Formula & Theory & Shortest bond from adsorbate Cl to surface Rh [Å] \\
\hline
adsorbed Cl atom on Rh(100) & rev-vdW-DF2 & 2.51 \\